Within DFT (r2SCAN), substitutional O on the B site in ruthenium diboride (Pmmn) (1 in 16) is found to have an energy of substitution of 0.48 eV.
Within hybrid DFT (HSE06), a (110)-oriented film of Al2AuSc3 (about 10 Å thick) is found to have a computed band gap of 0.00 eV.
Sn6Cu5Co (R-3) was studied in DFT-PBEsol, where its B_0 equals 100 GPa.
Within mBEEF, CoRh2Ru2 (Immm) is found to have a computed band gap of 0.00 eV.
Within BEEF-vdW, the (10-10) surface of Zr3RhPd2Al3 (P-62m) (18.5 Å film) (remark: doubtful: it includes the strain energy of another functional's geometry) is found to have a surface energy of 1.91 J/m2.
Within DFT (r2SCAN), a (100)-oriented film of PtLa3Te2 (about 9 Å thick (on the ordered crystal's own axes), with S for the outermost Te) is found to have a workfunction of 2.70 eV.
Within DFT (LDA), P substituting for O in Y4In2O (P21/m) (1 in 4) (remark: doubtful: it includes the strain energy of another functional's geometry) is found to have an energy of substitution of 4.87 eV.
Within DFT-PBEsol, a neutral Sb vacancy (site 4 of 5) in Al7As2Sb5 (P1) (42-atom cell) is found to have a computed HOMO-LUMO gap of 0.000 eV.
Within DFT (r2SCAN), substitutional Br on the Te site in HgMgSeTe (Pmm2) (1 in 8) is found to have a lattice constant a of 4.540 angstrom, a cell length b of 4.432 angstrom, a cell length c of 6.230 angstrom, a mean dopant–neighbour distance over the 4 closest atoms of 3.039 angstrom and a lattice volume change on a per-atom basis of 0.792 %.
Within hybrid DFT (HSE06), substitutional Hf on the Y site in AgYMg2 (Cmcm) (1 in 8) is found to have an energy of substitution of 1.57 eV.
Within optB88-vdW, a neutral Sn vacancy defect in PtSnSSe3 (P3m1) (24-atom cell) is found to have an electronic DOS in a window of about ±0.4 eV centered on the Fermi energy of 0.523 states/eV per atom.
Within DFT-PBEsol, a (1 0 1)-oriented SnGeSe4 surface (P-42c) (15.1 Å film) is found to have a computed minimum vertical band gap of 0.413 eV.
Within DFT (LDA), a (1 0 0)-oriented MoKPO5Cl surface (P4/nmm) (12.9 Å film) is found to have a computed band gap of 0.28 eV.
Within DFT-PBEsol, substitutional vanadium on the Te site in Na2SiTeO6 (R3) (1 in 4) (remark: doubtful: two programs disagree under PBEsol) is found to have an energy of substitution of -2.17 eV.
A neutral Au vacancy (site 4 of 5) in Au5Ag2In6Sb2 (P1) (30-atom cell, from the pure elements) was studied in PET-OMat-S (machine-learned potential), where its E_f equals 0.64 eV.
a (0 0 1)-oriented silver(I) nitrate surface (P2_12_12) (15.3 Å film) was studied in DFT-PBEsol, where its computed minimum vertical band gap equals 1.957 eV.
Within r²SCAN+D3(BJ)-ATM, the neutral N self-interstitial in AlGa5N4P2 (R3) (24-atom cell) is found to have a total spin magnetic moment of the cell of 1 Bohr magnetons and a largest local magnetic moment (spin contribution) of 0.374 Bohr magnetons.
Within DFT (r2SCAN), a (1 0 0)-oriented NiCoIr2 surface (I-4m2) (5.4 Å film) is found to have an electronic DOS in a window of about ±0.2 eV centered on the Fermi energy of 1.081 states/eV per atom, a near-E_F spin polarization of -19.04 % and a largest local magnetic moment (spin contribution) of 2.162 Bohr magnetons.
a (0001)-oriented NiFe3 surface (R-3m) (6.5 Å film) was studied in DFT (LDA), where its magnetic moment equals 2.16 Bohr magnetons per atom.
Within r²SCAN+rVV10, Ru substituting for W in scheelite-type BaWO4 (I41/a) (1 in 4) is found to have a total spin magnetic moment of the cell of 2 Bohr magnetons and a largest local magnetic moment (spin contribution) of 0.927 Bohr magnetons.
Within hybrid DFT (HSE06), a neutral Hf vacancy defect in Zr2Hf2C3O (R-3m) (32-atom cell, from the pure elements) (remark: doubtful: it includes the strain energy of another functional's geometry) is found to have an E_f of 7.34 eV.
Te substituting for Ir in IrN2 (P21/c) (1 in 16) was studied in DD-r²SCANH, where its computed largest E_g near the Fermi energy equals 0.355 eV, its computed HOMO-LUMO gap equals 0.355 eV, its total spin magnetic moment of the cell equals 1 Bohr magnetons and its largest local magnetic moment (spin contribution) equals 0.249 Bohr magnetons.
Substitutional Pt on the Ir site (next to 6 Al, 2 Ir and 3 Ta) in AlIrTa (P-62m) (1 in 9) was studied in WC, where its electronic DOS in a window of about ±0.4 eV centered on the Fermi energy equals 0.452 states/eV per atom.
Within r²SCAN+SOC, the (001) surface of rock-salt ScAs (Fm-3m) (13.5 Å film) (remark: doubtful: it includes the strain energy of another functional's geometry) is found to have a surface energy of 0.74 J/m2.